Computed values

Q: What does HSE06 on r2SCAN geometries give for lead-doped germanium (Fd-3m) with a substitutional dopant concentration of 3.4×10²⁰ cm⁻³ (0.781 at.%) (periodic arrangement of neutral dopant atoms, undoped bulk r2SCAN cell dimensions, without spin-orbit coupling, E_CBM evaluated at L) (remark: not checked against measurements)?
A: The Ω_cell × rms electron–dopant matrix element M_kk′ for k and k′ 0.96 Å⁻¹ apart at 0.02 eV from the band edge is 41 eV Å³.

Task: estimate the r2SCAN ΔSCF on HSE06 geometries result for a Ge atom (bonded to 3 Si at 2.40 to 2.66 Å and 1 Ge at 2.44 Å; 3.5 Å from the defect's centre; 0.9 Å into the Si0.5Ge0.5 from the interface) at a Ge vacancy (charge -2; 3.5 Å into the Si0.5Ge0.5 from the interface) in a stack of pseudomorphic Si0.5Ge0.5 on Si(001) (remark: atoms' shifts narrowly missed their lab check; one small model of the interface).
Answer: ΔBE (Ge 2p, same atom, with defect minus without) -0.86 eV

Q: What does DFT-r2SCAN give for boron nitride (BN) (P6_3mc, hexagonal) (wurtzite phase, under uniaxial tensile stress in the [2-1-10] direction)?
A: The lateral strain normal to both the tensile axis and [0001] at 15% elongation is -1.8 %.

Task: estimate the r2SCAN on HSE06 geometries result for an osmium-for-zirconium substitution (OsZr) in monoclinic zirconium oxide (P2_1/c, monoclinic) (charge +2, spin 1, about C1 symmetry, nucleus: Os with 7 O at 1.88 to 2.10 Å, part of the defect and with the most spin) (remark: transition-metal guests' couplings missed their lab check; the orbital term is left out, and may be large; the isotropic part lacks core polarization; in a test radical the isotropic part was over 25% off the all-electron value).
Answer: ¹⁸⁹Os anisotropic hyperfine parameter b (A_∥ = a + 2b) 20.4 MHz

Q: What does PBEsol ΔSCF on HSE06 geometries give for an O atom (bonded to 1 H at 1.02 Å and 3 In at 2.17 to 2.26 Å; bonded to the added H; 3.4 Å into the amorphous In2O3 from the interface) at an O vacancy with added 2 H (charge +4; 5.2 Å into the amorphous In2O3 from the interface) in a stack of a-HfO2 on a-In2O3 (remark: atoms' shifts narrowly missed their lab check; one small model of the interface; includes a wider rearrangement of the stack; an unsure alignment; the passivant doesn't stay bonded at the defect)?
A: The ΔBE (O 1s, same atom, with defect minus without) is 1.88 eV, the initial-state component of the O 1s CLS vs. the same atom in the defect-free cell is 1.33 eV and the final-state contribution to the O 1s core-level shift relative to the same atom without the defect is 0.55 eV.

Q: What does RPBE//rev-vdW-DF2 give for the reaction AlH3(N(CH3)3)* → AlH3* + N(CH3)3* on Al/Co-terminated CoAl(110) precovered with 6.6 Cl per nm² (periodic surface cell of 0.91 square nanometres) (remark: the layer rearranges into a higher form than its reference, and a lower one may exist; no saddle was found on the path)?
A: The barrier along the proposed path, relative to the adsorbed reactant is 0.64 eV.

Q: What does rev-vdW-DF2//r2SCAN+rVV10 give for the ligand transfer F* + AlCl(CH3)2 → CH3* + AlFCl(CH3), which hands CH3 to a top Ga atom (originally bonded to 3 N and 3 F) on (0001) surface of GaN with an F : top-Ga ratio of 3 : 4 (in-plane supercell area: 1.40 nm2) (remark: r2SCAN+rVV10 missed its lab check on barriers; a barrierless path may exist; a bond has opened before the start, over an unknown barrier; other bonds change too; the polar slab has an unscreened field)?
A: The forward activation barrier starting from the adsorbed reactant is 0.17 eV and the highest overall barrier between any state and a later state, with the desorption step counted is 3.08 eV.

Task: estimate the DFT-HSE06 result for an erbium-for-strontium substitution (ErSr) in cubic strontium titanium oxide (remark: a further charge may be stable; this method missed its lab check).
Answer: most positive thermodynamically stable charge state 1 e and minimum stable charge state 0.00 e

Q: What does RPBE//r2SCAN+rVV10 give for the reaction 1/2 F2(g) → F(surface) on initially bare Ir(100), after adsorbing 0.9 F per nm² (1.18 nm² cell) (remark: r2SCAN+rVV10 missed its lab check)?
A: The cumulative average reaction energy up to this coverage, starting from zero is -2.35 eV.

Task: estimate the r2SCAN on HSE06 geometries result for Fe on Ga's site next to Li on Ga's site in β-Ga2O3 (C2/m) (charge +1, spin 3, on the Ga site with 4 O at a mean 1.84 Å and the Ga site with 6 O at a mean 2.00 Å, about C1 symmetry, nucleus: Li with 4 O at 1.85 to 1.96 Å, part of the defect, 3.32 Å from the atom with the most spin).
Answer: isotropic hyperfine constant a(⁷Li) -0.59 MHz, anisotropic ⁷Li hyperfine constant b (A∥ = a + 2b) 0.49 MHz, ⁷Li quadrupolar coupling constant C_Q 0.17 MHz and local spin population from Voronoi analysis -0.003 electrons

Q: What does ωB97M-V/SMD//B3LYP-D4 give for the second transition state in the aqueous cleavage of the Si-C bond of Si(OH)3-CF3 (a cluster model of a low-k film, as made or after a plasma) by acid hydrolysis with H3O⁺ (3 further explicit waters, etchant at 1 mol/L, associative path; at this point: Si-C breaks and 2 H transfers)?
A: The Wiberg bond order between the central Si and the leaving C is 0.15, the IAO-derived charge of the silicon center is 1.92 e and the IAO atomic charge on the departing C atom is 0.36 e.

Task: estimate the LC-ωPBE-D3(BJ)/SMD//B3LYP-D4 result for the aqueous cleavage of the Ge-Si bond of GeH2-Si on an edge of a ten-atom cage cut from silicon and capped with H, as on a (100) face, with Si elsewhere (a cluster model of SiGe) by water (direct reaction in pure water with 3 more waters included explicitly, no intermediate adduct) (remark: this method missed its lab check; no saddle was found, so a constrained structure stands in for it).
Answer: ΔG(TS1) vs. separated reactants (Ge-O forms, Ge-Si breaks, 25 °C) 193.9 kJ mol⁻¹

Q: What does B3LYP-D4/C-PCM give for the second saddle point for aqueous scission of the Si-C bond in Si(OH)3-CH3 by the OH⁻ anion (low-k SiCOH cluster model) (no further explicit waters, etchant at 1 mol/L, associative path; at this point: Si-C breaks and H transfer)?
A: The Si–C distance to the leaving group is 2.787 angstrom and the imaginary frequency (absolute value) is 341 cm-1.

Task: estimate the PBEsol on HSE06 geometries result for a pair made of a scandium-for-hafnium substitution and a scandium-for-hafnium substitution (ScHf–ScHf) in hafnium zirconate (HfZrO4) (Pc, monoclinic) (polar orthorhombic phase, Hf and Zr in alternate (001) planes, charge -1, spin 1/2, about C1 symmetry, nucleus: O with 1 Hf at 2.02 Å, 1 Zr at 2.12 Å and 1 Sc at 2.16 Å, 2.68 Å from the atom with the most spin) (remark: this charge is never the stable one).
Answer: isotropic ¹⁷O hyperfine constant A_iso -5.29 MHz, anisotropic ¹⁷O hyperfine coupling constant b (A∥ = a + 2b) -13.5 MHz and local spin population from Voronoi analysis 0.087 electrons

Q: What does CCSD(T)//ωB97X-D3(BJ) give for the gas-phase dissociative electron attachment e⁻ + SeMe(tBu) → SeMe + tBu⁻ (remark: not checked against measurements)?
A: The 0 K thermochemical threshold energy is 2.56 eV.

Task: estimate the harmonic transition-state theory on RPBE//rev-vdW-DF2 result for dissociation of adsorbed RuCl2(CO)3 into RuCl(CO)3* and Cl* on the Ru/Si-terminated (110) surface of CsCl-type RuSi at an I precoverage of 4.1 nm⁻² (periodic surface cell of 0.97 square nanometres) (remark: any barrier to entering the layer is left out; may be too fast, as any rise to the separated fragments isn't counted).
Answer: log10 γ (reaction probability per gas-phase collision with the surface, no blocking by the layer, 300 °C) -11.5